formula & case & method & remark & density of atomic contacts across the interface between film-side O and electrode-side Ta [per nm²] & minimum distance between O in the film and Ta in the electrode [Å] & average contact length d_avg from oxygen in the film to tantalum in the electrode [Å] & density of atomic contacts across the interface between film-side Zr and electrode-side Ta [per nm²] & minimum distance between Zr in the film and Ta in the electrode [Å] & average contact length d_avg from zirconium in the film to tantalum in the electrode [Å] \\
\hline
short-circuited Ru(0001)/Hf0.5Zr0.5O2(111)/Ru(0001) capacitor with a polar Pca2_1 film & 6 cation planes thick, ordered alloy, hcp Ru strained to fit the film, abrupt single-domain model, polarization counted from cubic fluorite, with Ta in place of the metal of the electrode's first plane at its top interface, polarized away from the top interface, at the interface that the polarization points away from & r²SCAN+rVV10 & not checked against measurements; an electrode reconstructed & 11.0 & 1.97 & 2.09 & 17.7 & 3.10 & 3.53 \\
(100)-oriented tetragonal ZrO2 film (P42/nmc) sandwiched between short-circuited tantalum-terminated TaN(111) electrodes & 8 cation planes thick, clamped to the polar phase's lattice, pseudocubic indices, fourfold axis in the plane along the polar phase's long axis, rock-salt TaN strained to fit the film, abrupt single-domain model, at the wider of its two interfaces & r²SCAN+rVV10 & not checked against measurements; an electrode reconstructed & 22.5 & 2.07 & 2.19 & 26.3 & 2.90 & 3.38 \\